Computed values

Crystal, Space group, Case, Theory, Result
Ca3As2O8, #166, -, PBEsol, calculated band gap 3.9 eV
CsCl-type SiRu, -, "(110) slab, thickness t = 10.3 Å", r2SCAN, work function 4.9 eV
AuAlSe2, #31, "2D form, 2 layers thick", PBE+D3(BJ), mean distance to the nearest neighbour 2.447 Å; height between the outermost atoms 8.896 Å; mean spacing of the layers 5.507 Å
ZrRuSi2, #26, -, PBEsol, formation energy -0.6 eV/atom